PBEsol gives Co2PtPdNi4 [Pmm2, orthorhombic] a total magnetic moment per atom of 0.87 μB/atom.